Simulation summary

| Compound | Symmetry | Theory | Result |
|---|---|---|---|
| CsBe2(BO3)F2 | R32 | r²SCAN | electron effective mass in the ab plane 0.55 m_e; conduction-band effective mass along c 0.47 m_e |
| monoclinic CrP2O6 | C2/c | r2SCAN+U | conduction-band effective mass along c 1.6 m_e; b-axis electron effective mass 2.2 m_e; conduction-band effective mass along the bc-plane normal 28 m_e |
| orthorhombic CsSmGeSe4 | P212121 | r2SCAN+rVV10 | b-axis electron effective mass 0.42 m_e; electron effective mass along a 2.4 m_e |
| orthorhombic Ca5Si2Te2 | Cmce | r2SCAN+rVV10 | conduction-band effective mass along c 0.68 m_e; b-axis electron effective mass 0.80 m_e; electron effective mass along a 2.2 m_e |
| rhombohedral ZnCoF6 | R-3 | r2SCAN+U | electron effective mass in the ab plane 22 m_e |
| orthorhombic K7NbAs4 | Pmn21 | r2SCAN+rVV10 | conduction-band effective mass along c 2.8 m_e; b-axis electron effective mass 4.4 m_e; electron effective mass along a 5.0 m_e |
| rhombohedral KBa3TaO6 | R-3c | r²SCAN | electron effective mass in the ab plane 1.8 m_e; conduction-band effective mass along c 0.84 m_e |
| AuAlTe2 | I-42m | r2SCAN+rVV10 | electron effective mass in the ab plane 0.25 m_e; conduction-band effective mass along c 0.86 m_e |